Calculated properties

| Crystal | Symmetry | Case | Theory | Remark | Result |
|---|---|---|---|---|---|
| single Al adatom on the mixed Al/Sc-terminated (100) surface of L1_2-Al3Sc | - | ideal surface with the energetically preferred termination | PBEsol + transition-state theory with r²SCAN vibrations | the same calculation in r2SCAN missed its lab check on pure metals' adatoms | log10 of the defect's own diffusion coefficient in cm²/s at 300 °C -3.7; log10 of the surface mass-transport diffusivity δD in cm³/s at 100 °C (stoichiometric crystal) -28.9; log10 of the surface mass-transport diffusivity δD in cm³/s at 300 °C (stoichiometric crystal) -21.8; log10 of the surface mass-transport diffusivity δD in cm³/s at 400 °C (stoichiometric crystal) -19.8 |
| CoSi2 | Fm-3m | Si vacancy | r²SCAN + transition-state theory with r²SCAN vibrations | this method missed its lab check on diffusion in compounds; the vibrations may not be converged with the k-points | log10 of the defect's own diffusion coefficient in cm²/s at 300 °C -17.7 |
| TiSi | Pnma | Ti-Si divacancy | RPBE + transition-state theory with r²SCAN vibrations | the same calculation in r2SCAN missed its lab check on diffusion in compounds | log10 of the defect's own diffusion coefficient in cm²/s at 300 °C (along c) -17.5 |
| AuAl | P21/m | Al vacancy, cell with β = 92° | PBEsol + transition-state theory with r²SCAN vibrations | the same calculation in r2SCAN missed its lab check on diffusion in compounds | log10 of the defect's own diffusion coefficient in cm²/s at 300 °C (along b) -8.4 |
| Ni vacancy on Al-terminated D513 Ni2Al3(10-10) | - | ideal surface with the energetically preferred termination | RPBE + transition-state theory with r²SCAN vibrations | the same calculation in r2SCAN missed its lab check on pure metals' adatoms; its lowest form is Al vacancy plus Al on Ni's site; a lower path may exist | log10 of the defect's own diffusion coefficient in cm²/s at 300 °C (across [010]) -20.8 |
| RuAl | Pm-3m | Ru vacancy | PBEsol + transition-state theory with r²SCAN vibrations | the same calculation in r2SCAN missed its lab check on diffusion in compounds; uses lower magnetic states in which it wasn't relaxed | log10 of the defect's own diffusion coefficient in cm²/s at 300 °C -21.9 |
| the Si adatom on Ni/Si-terminated fluorite NiSi2(331) | - | ideal cut, lowest-energy termination | r²SCAN + transition-state theory with r²SCAN vibrations | this method missed its lab check on pure metals' adatoms; this ideal face wouldn't be stable in equilibrium | log10 of the defect's own diffusion coefficient in cm²/s at 300 °C (along [-110]) -8.6 |
| Si adatom on Pt2Si(101) (I4/mmm, Pt termination) | - | ideal surface with the energetically preferred termination | PBEsol + transition-state theory with r²SCAN vibrations | the same calculation in r2SCAN missed its lab check on pure metals' adatoms; this ideal face wouldn't be stable in equilibrium | log10 of the defect's own diffusion coefficient in cm²/s at 300 °C (across [010]) -6.8; log10 of the surface mass-transport diffusivity δD in cm³/s at 100 °C (across [010], stoichiometric crystal) -28.9; log10 of the surface mass-transport diffusivity δD in cm³/s at 300 °C (across [010], stoichiometric crystal) -22.3; log10 of the surface mass-transport diffusivity δD in cm³/s at 400 °C (across [010], stoichiometric crystal) -20.5 |
| the Si adatom on Si-terminated C40 NbSi2(10-11) | - | top atoms shifted to the lowest form found in the cut's own cell | PBEsol + transition-state theory with r²SCAN vibrations | the same calculation in r2SCAN missed its lab check on pure metals' adatoms; a lower path may exist; this form of the face wouldn't be stable in equilibrium | log10 of the defect's own diffusion coefficient in cm²/s at 300 °C (across [010]) -7.6 |
| Si adatom on the Pd/Si-terminated (11-21) surface of Fe2P-type Pd2Si | - | lowest-energy surface reconstruction found within the (1×1) cell | PBEsol + transition-state theory with r²SCAN vibrations | the same calculation in r2SCAN missed its lab check on pure metals' adatoms; the vibrations may not be converged with the k-points; the crystal distorts easily, so it may depend on the cell; may be far off, as the crystal is nearly unstable; the path runs obliquely to this direction | log10 of the defect's own diffusion coefficient in cm²/s at 300 °C (across [11-2]) -7.7; log10 of the surface mass-transport diffusivity δD in cm³/s at 100 °C (across [11-2], stoichiometric crystal) -31.1; log10 of the surface mass-transport diffusivity δD in cm³/s at 300 °C (across [11-2], stoichiometric crystal) -23.7; log10 of the surface mass-transport diffusivity δD in cm³/s at 400 °C (across [11-2], stoichiometric crystal) -21.7 |
| single V adatom on D022-Al3V(101) with Al termination | - | ideal surface with the energetically preferred termination | RPBE + transition-state theory with r²SCAN vibrations | the same calculation in r2SCAN missed its lab check on pure metals' adatoms; its lowest form is V on Al's site plus Al adatom; a lower path may exist; uses lower magnetic states in which it wasn't relaxed; this ideal face wouldn't be stable in equilibrium | log10 of the defect's own diffusion coefficient in cm²/s at 300 °C (across [010]) -20.6; log10 of the surface mass-transport diffusivity δD in cm³/s at 100 °C (across [010], stoichiometric crystal) -41.9; log10 of the surface mass-transport diffusivity δD in cm³/s at 300 °C (across [010], stoichiometric crystal) -30.3; log10 of the surface mass-transport diffusivity δD in cm³/s at 400 °C (across [010], stoichiometric crystal) -27.2 |
| the Ti vacancy on Si-terminated C54 TiSi2(111) | - | ideal cut, with a the shortest axis and c the longest | r²SCAN + transition-state theory with r²SCAN vibrations | this method missed its lab check on pure metals' adatoms; a lower path may exist; uses lower magnetic states in which it wasn't relaxed; another, rearranged cut of this plane is lower | log10 of the defect's own diffusion coefficient in cm²/s at 300 °C (across [-110]) -27.7; log10 of the surface mass-transport diffusivity δD in cm³/s at 100 °C (across [-110], stoichiometric crystal) -64.2; log10 of the surface mass-transport diffusivity δD in cm³/s at 300 °C (across [-110], stoichiometric crystal) -44.7; log10 of the surface mass-transport diffusivity δD in cm³/s at 400 °C (across [-110], stoichiometric crystal) -39.3 |
| AlCu | C2/m | Cu vacancy, unit cell angle β = 125° | RPBE + transition-state theory with r²SCAN vibrations | the same calculation in r2SCAN missed its lab check on diffusion in compounds | log10 of the defect's own diffusion coefficient in cm²/s at 300 °C (along b) -11.4 |
| YAl2 | Fd-3m | Y on Al's site paired with one Al vacancy | PBEsol + transition-state theory with r²SCAN vibrations | the same calculation in r2SCAN missed its lab check on diffusion in compounds | log10 of the defect's own diffusion coefficient in cm²/s at 300 °C -15.1 |
| Mo3Al8 | C2/m | Mo on Al's site paired with one Al vacancy, unit cell angle β = 101° | r²SCAN + transition-state theory with r²SCAN vibrations | this method missed its lab check on diffusion in compounds; a lower path may exist; uses lower magnetic states in which it wasn't relaxed | log10 of the defect's own diffusion coefficient in cm²/s at 300 °C (along b) -18.1 |
| Si adatom on the Si termination of C49-ZrSi2(021) | - | ideal, unreconstructed surface | PBEsol + transition-state theory with r²SCAN vibrations | the same calculation in r2SCAN missed its lab check on pure metals' adatoms; a lower path may exist; another, rearranged cut of this plane is lower; this ideal face wouldn't be stable in equilibrium | log10 of the defect's own diffusion coefficient in cm²/s at 300 °C (across [100]) -13.2 |
| Si adatom on the Lu/Si-terminated (001) surface of CrB-type LuSi | - | ideal, unreconstructed surface | PBEsol + transition-state theory with r²SCAN vibrations | the same calculation in r2SCAN missed its lab check on pure metals' adatoms; this ideal face wouldn't be stable in equilibrium | log10 of the defect's own diffusion coefficient in cm²/s at 300 °C (along [100]) -14.5 |
| CaAl2 | Fd-3m | Al on Ca's site paired with one Ca vacancy | RPBE + transition-state theory with r²SCAN vibrations | the same calculation in r2SCAN missed its lab check on diffusion in compounds | log10 of the defect's own diffusion coefficient in cm²/s at 300 °C -11.5 |
| TaAl3 | I4/mmm | Al vacancy, Al3Ti-type structure | PBEsol + transition-state theory with r²SCAN vibrations | the same calculation in r2SCAN missed its lab check on diffusion in compounds | log10 of the defect's own diffusion coefficient in cm²/s at 300 °C (in the basal plane) -10.4 |
| AlLi | Fd-3m | interstitial Li | RPBE + transition-state theory with r²SCAN vibrations | the same calculation in r2SCAN missed its lab check on diffusion in compounds; the barrier is too low for transition-state theory | log10 of the defect's own diffusion coefficient in cm²/s at 300 °C -3.6 |
| Ru2Si | Pnma | Ru vacancy | RPBE + transition-state theory with r²SCAN vibrations | the same calculation in r2SCAN missed its lab check on diffusion in compounds | log10 of the defect's own diffusion coefficient in cm²/s at 300 °C (along a) -16.2 |
| zirconium monovacancy on the mixed silicon–zirconium termination of CrB-type ZrSi(111) | - | ideal surface with the energetically preferred termination | RPBE + transition-state theory with r²SCAN vibrations | the same calculation in r2SCAN missed its lab check on pure metals' adatoms; the path runs obliquely to this direction | log10 of the defect's own diffusion coefficient in cm²/s at 300 °C (along [1-10]) -24.9; log10 of the surface mass-transport diffusivity δD in cm³/s at 100 °C (along [1-10], stoichiometric crystal) -59.7; log10 of the surface mass-transport diffusivity δD in cm³/s at 300 °C (along [1-10], stoichiometric crystal) -42.6; log10 of the surface mass-transport diffusivity δD in cm³/s at 400 °C (along [1-10], stoichiometric crystal) -37.9 |
| surface Rh vacancy on Rh/Si-terminated RhSi(101) (MnP structure) | - | lowest-energy surface reconstruction found within the (1×1) cell | PBEsol + transition-state theory with r²SCAN vibrations | the same calculation in r2SCAN missed its lab check on pure metals' adatoms; a lower path may exist | log10 of the defect's own diffusion coefficient in cm²/s at 300 °C (across [010]) -25.4; log10 of the surface mass-transport diffusivity δD in cm³/s at 100 °C (across [010], stoichiometric crystal) -64.2; log10 of the surface mass-transport diffusivity δD in cm³/s at 300 °C (across [010], stoichiometric crystal) -44.7; log10 of the surface mass-transport diffusivity δD in cm³/s at 400 °C (across [010], stoichiometric crystal) -39.3 |
| Al3Y | P63/mmc | Y on Al's site paired with one Al vacancy | r²SCAN + transition-state theory with r²SCAN vibrations | this method missed its lab check on diffusion in compounds | log10 of the defect's own diffusion coefficient in cm²/s at 300 °C (along c) -15.3 |